Within transition-state theory on r²SCAN+rVV10, a single Al adatom on Al(111) with a 3:1 Al:Pd mixed surface layer (remark: not checked against measurements; a lower route may have been missed; the added element's arrangement is assumed; the prefactor is assumed, and may be tenfold off) is found to have a k<sub>ex</sub> per path, adatom ↔ surface atom (T = 25 °C) of 800000 s⁻¹, a k<sub>ex</sub> per path, adatom ↔ surface atom (T = 100 °C) of 2e+07 s⁻¹, a k<sub>ex</sub> per path, adatom ↔ surface atom (T = 250 °C) of 7.9e+08 s⁻¹ and a k<sub>ex</sub> per path, adatom ↔ surface atom (T = 400 °C) of 6.1e+09 s⁻¹.
Within transition-state theory on RPBE with r²SCAN+rVV10's prefactor, an individual Al atom on the (100) surface of Au (remark: the same calculation in r2SCAN+rVV10 missed its lab check on barriers; the prefactor is assumed, and may be tenfold off; only a scale, as the barrier is under 3 kT) is found to have a k<sub>ex</sub> per path, adatom ↔ surface atom (T = 25 °C) of 5.7e+12 s⁻¹, a k<sub>ex</sub> per path, adatom ↔ surface atom (T = 100 °C) of 5.9e+12 s⁻¹, a k<sub>ex</sub> per path, adatom ↔ surface atom (T = 250 °C) of 6.1e+12 s⁻¹ and a k<sub>ex</sub> per path, adatom ↔ surface atom (T = 400 °C) of 6.3e+12 s⁻¹.